crystal  symmetry  system  method  remark  result
Li1 Mn15 Sb16 Sr8  No. 8  -  r2SCAN+rVV10  -  formation energy -0.67 eV per atom
B2 Fe5 Ge1  No. 140  F in an interstitial position (F<sub>i</sub>)  r2SCAN  -  binding energy for single-F insertion 0.80 eV; ΔV<sub>rel</sub>(F_i) 11.4 Å^3; change in total magnetization of the cell upon insertion of one F atom 0.93 μ_B
LiBiO3  Pccn  -  r2SCAN  -  bulk modulus B 99 GPa
Ta5Ru  C2/m  -  r2SCAN  -  formation energy -0.23 eV per atom
Co2 Ge3 Sm3  No. 63  -  r2SCAN  -  bulk modulus B 89 GPa
Ge3 Si13  No. 1  (1-10) facet  r2SCAN  may be polar  E<sub>surf</sub> 1.57 J/m2
As1 S5 Sc7  No. 63  -  r2SCAN+rVV10  -  formation energy -1.92 eV per atom
Au7 Ge2 K4  No. 166  (01-15) facet  r2SCAN  -  E<sub>surf</sub> 0.47 J/m2